crystal	symmetry	case	experimental value	theory	calculated lowest direct band-gap energy E$_{dir}$ [eV]
AlScYN$_3$	Imm2	pressurized to 8 GPa	-	PBE	1.019
Na$_2$Te	Fm-3m	under uniaxial strain of +2.4% in the [111] direction, other dimensions fixed	-	PBE	1.932
Sb$_2$S$_3$	-	two-dimensional (2D) nanosheet, uniaxially strained by -0.8% along a shortest lattice vector	-	PBEsol	0.999
alpha-HgI$_2$	P4$_2$/nmc	-2.4% biaxial strain parallel to (001)	unstrained HgI2 (tetragonal, P42/nmc): band gap = 2.13 eV (298 K)	PBEsol0	2.655
β-quartz GeO$_2$	-	pressurized to 8 GPa	GeO2 (rutile, P42/mnm) at ambient pressure: band gap = 4.68 eV	optB88-vdW	3.300
ordered In$_{0.5}$Ga$_{0.25}$Al$_{0.25}$N	Pm	+1% biaxial strain parallel to (010)	-	LDA	0.671
ordered Ge$_{0.75}$Si$_{0.25}$O$_2$	P2/m	-	-	HSE06	4.238
O3-NaCoO2	R-3m	-	-	GW (G₀W₀@PBE)	1.801